Relaxed structures from a DFT study of these cases, among others:
- the reaction Ba(CH3)* + F* + CH4(g) → Ba(CH3)2* + HF(g) at a top Ba atom (originally bonded to 7 F) on BaF2(111)
- the reaction Ba(CH3)2* → Ba vacancy + Ba(CH3)2(g) at a top Ba atom (originally bonded to 7 F) on BaF2(111)
- the reaction Ba* + 2 F* → Ba vacancy + BaF2(g) at a top Ba atom (originally bonded to 7 F) on BaF2(111)
- the reaction Ba* + 2 F* + 2 CH4(g) → Ba vacancy + Ba(CH3)2(g) + 2 HF(g) at a top Ba atom (originally bonded to 7 F) on BaF2(111)
- the etch reaction BaF2(s) + 2 CH4(g) → Ba(CH3)2(g) + 2 HF(g) of bulk BaF2 (Fm-3m)
- the reaction Ba(CH3)* + F* + Al(CH3)3(g) → Ba(CH3)2* + AlF(CH3)2(g) at a top Ba atom (originally bonded to 7 F) on BaF2(111)
- the reaction Ba* + 2 F* + 2 Al(CH3)3(g) → Ba vacancy + Ba(CH3)2(g) + 2 AlF(CH3)2(g) at a top Ba atom (originally bonded to 7 F) on BaF2(111)
- a top Ba atom (originally bonded to 7 F) carrying 1 CH3 (the surface has 1 F fewer) on BaF2(111)

They can include metastable forms and reference structures, such as a clean host or a free molecule. Learned potentials proposed many of the starting structures, and made any amorphous part.

A slab (27 Ba, 2 C, 52 F and 6 H atoms), relaxed in r2SCAN+rVV10 with the first 18 atoms held:
87
Lattice="13.0726 0 0 6.5363 11.3212 0 0 0 27.5" pbc="T T F"
F 0 -0.001 6
F 4.357 -0.001 6
F 8.715 -0.001 6
F 2.179 3.773 6
F 6.536 3.773 6.001
F 10.894 3.773 6.001
F 4.357 7.547 6.001
F 8.715 7.547 6.001
F 13.072 7.547 6
Ba 4.357 2.515 6.801
Ba 8.715 2.515 6.802
Ba 13.072 2.515 6.801
Ba 6.536 6.289 6.801
Ba 10.893 6.289 6.801
Ba 15.251 6.289 6.801
Ba 8.715 10.063 6.801
Ba 13.072 10.063 6.801
Ba 17.43 10.063 6.801
F 2.178 1.257 7.705
F 6.536 1.257 7.703
F 10.894 1.257 7.709
F 4.358 5.032 7.707
F 8.714 5.031 7.709
F 13.072 5.031 7.708
F 6.536 8.804 7.711
F 10.893 8.805 7.705
F 15.252 8.805 7.707
F 4.356 2.516 9.434
F 8.716 2.516 9.436
F 13.072 2.515 9.438
F 6.537 6.29 9.438
F 10.894 6.288 9.437
F 15.251 6.289 9.436
F 8.713 10.062 9.436
F 13.073 10.061 9.433
F 17.431 10.063 9.438
Ba 2.18 1.259 10.345
Ba 6.536 1.257 10.339
Ba 4.358 5.032 10.347
Ba 8.713 5.031 10.35
Ba 13.072 5.031 10.349
Ba 10.894 8.805 10.345
Ba 15.251 8.805 10.346
Ba 10.895 1.255 10.351
Ba 6.535 8.804 10.353
F 8.712 0.001 11.253
F 2.184 3.777 11.259
F 6.537 3.77 11.253
F 10.888 3.77 11.265
F 4.355 7.545 11.259
F 13.077 7.549 11.259
F 8.713 7.551 11.26
F 6.538 11.316 11.261
F 10.892 11.32 11.252
F 10.896 1.229 12.995
F 2.183 1.264 12.983
F 6.527 1.252 12.978
F 4.382 5.038 12.994
F 8.691 5.047 12.995
F 13.071 5.03 12.986
F 6.512 8.79 13.008
F 10.901 8.805 12.982
F 15.27 8.822 12.993
Ba 0.017 0.009 13.897
Ba 4.357 0 13.892
Ba 8.694 0.009 13.892
Ba 2.182 3.775 13.896
Ba 6.535 3.751 13.892
Ba 10.891 3.771 13.898
Ba 13.075 7.549 13.895
Ba 17.413 7.538 13.9
Ba 8.732 7.558 13.896
F 4.355 2.51 14.682
F 8.714 2.515 14.669
F 13.074 2.52 14.676
F 10.899 6.288 14.675
F 15.246 6.286 14.674
F 8.721 10.067 14.673
F 13.067 10.063 14.682
C 6.547 6.273 15.497
C 17.422 10.077 15.494
H 5.688 5.77 15.987
H 7.42 5.761 15.951
H 6.558 7.264 15.995
H 16.557 9.583 15.982
H 18.287 9.59 15.988
H 17.416 11.087 15.954

A molecule (1 Ba, 2 C and 6 H atoms), relaxed in r2SCAN+rVV10:
9
pbc="F F F"
Ba 0.878 -1.305 -0.014
C 1.45 0.99 -1.136
H 1.607 0.914 -2.223
H 0.647 1.726 -0.993
H 2.365 1.452 -0.736
C -1.454 -0.988 1.134
H -1.418 -1.138 2.224
H -1.846 0.026 0.979
H -2.229 -1.677 0.765
